Within DFT (r2SCAN), Nb4N5 (P-3m1) is found to have a formation energy per atom of -1.09 eV per atom.
The (310) surface of AlCo4Fe (C2/m) was studied in DFT (r2SCAN), where its electron work function equals 4.76 eV.
A neutral missing mercury atom in HgBaS2 (Pmc21) was studied in r2SCAN+rVV10, where its change in net magnetic moment per vacancy equals 0.00 μ_B.
AlAg2BO4 (I-4) was studied in HSEsol, where its volume per atom equals 10.6 A^3/atom.